Computed values

According to r2SCAN, ThHfF₈ (I4̄m2, #119) has a wavenumber of the lowest-lying optical phonon at the Brillouin zone centre (negative if imaginary) of 74.00 1/cm.

According to GFN1-xTB (tight binding), NiSi₂ (Fm3̄m, #225) (+2% equibiaxial strain in (001), other strain components zero) has a wavenumber of the lowest-lying optical phonon at the Brillouin zone centre (negative if imaginary) of 138.7 1/cm.

According to GFN1-xTB (tight binding), In₅PAs₃Sb (Imm2, #44) has a wavenumber of the lowest-lying optical phonon at the Brillouin zone centre (negative if imaginary) of -26.22 1/cm.

At the r2SCAN level, PbB₂HfSe₆ (R3̄, #148) shows a wavenumber of the lowest-lying optical phonon at the Brillouin zone centre (negative if imaginary) of 26.66 1/cm.